Formula	Symmetry	Case	Functional	Remark	Electron affinity [eV]
rhombohedral Ti2Ru3Sb2 (11-20) surface	R3m	film thickness 4.4 Å	HSE06	-	3.86
LaTaO4	Cmc21	(110) surface, 7.6 Å film	PBEsol	-	1.89
monoclinic MgSb2F8	C2/m	atomically thin sheet, N = 2 layers	SCAN	-	1.62
BeZn4S5	I-4m2	(100) surface, 3.7 Å film	r2SCAN	-	2.77
tetragonal Hg2ZnSTe2 (1 0 0) surface	I-4m2	film thickness 6.5 Å	r2SCAN+D3(BJ)-ATM	-	4.18
PbSn2S2Se	Cmc21	(110) surface, 17.0 Å film	MS0	doubtful: the cells may differ in a second way, such as a distortion that only some of them made, so their differences needn't come from the stated change	3.48
tetragonal Ca2AsH (1 0 0) surface	P4/nmm	film thickness 8.7 Å	N12	-	1.49
Hf3S2SeTe3	-	sheet	LDA	doubtful	4.95
SnGeSeTe	Cc	(010) surface, 12.6 Å film	PBEsol	-	4.22
tetragonal Ta2Co2AlSb (1 1 0) surface	I-42d	film thickness 10.2 Å	HSE06	-	4.19
orthorhombic Mg3SSe2 (1 0 0) surface	Immm	film thickness 7.6 Å	HSE06	-	3.34
tetragonal Al2GeS (1 1 0) surface	I-42d	film thickness 7.9 Å	WC	-	4.20
tetragonal Ag2CuPS4 (1 0 0) surface	I-4	film thickness 8.3 Å	HSE03	-	3.85
orthorhombic Ni4ZnO5 (0 0 1) surface	Immm	film thickness 14.6 Å	HSEsol	not the ground state; doubtful: this k-mesh is coarse for a metal	3.37
monoclinic YHOSe (1 0 0) surface	P2_1/m	film thickness 20.6 Å	HISS	-	2.48
monoclinic Y2OBr2	C2/m	atomically thin sheet, 1L	r2SCAN+D3(BJ)	-	4.17
Na2LiCoH6	-	slab model of the (110) surface, around 7 Å in thickness	PBEsol	-	2.77
rhombohedral NaCrSe2 (11-20) surface	R3m	film thickness 7.4 Å	r2SCAN+rVV10	-	4.20
orthorhombic KInS (0 0 1) surface	Cmcm	film thickness 6.0 Å	TM	-	2.27
orthorhombic SnZrS3 (0 1 0) surface	Pnma	film thickness 7.4 Å	HISS	-	4.20
orthorhombic YMoN3 (1 0 0) surface	Ama2	film thickness 5.6 Å	HSE06	-	2.57
triclinic ordered In0.25Ga0.75P0.25As0.75 (0 1 0) surface	P1	film thickness 6.0 Å	optPBE-vdW	-	4.82
SnGeS2Se2	Cm	sheet, 4 layers	PBEsol+D3(BJ)	doubtful	5.40
monoclinic BiSb3S2Te4	Pm	atomically thin sheet, N = 2 layers	TASK	doubtful	3.71
triclinic C3NH5Br	P-1	atomically thin sheet, N = 2 layers	optPBE-vdW	-	3.22
orthorhombic SnTeS4	Pmn2_1	atomically thin sheet, 1L	TPSS	-	5.06
RbLi2F3	Immm	(100) surface, 5.8 Å film	HISS	-	0.74
monoclinic AgHg2InS4 (0 1 0) surface	Cm	film thickness 8.2 Å	HSE06	-	4.07
ordered W0.5Mo0.5S2	-	atomically thin sheet	HSEsol	-	4.00
monoclinic ordered GaSe0.5S0.5	P2/m	atomically thin sheet, 1L	r2SCAN+D3(BJ)	-	3.62
rhombohedral HoOF (0001) surface	-	film thickness 6.3 Å	HSEsol	-	1.55
La3CuO6	-	slab model of the (110) surface, ≈10-Å-thick layer with the outermost O substituted by S, indices in the ordered crystal's lattice basis	HSEsol	-	5.02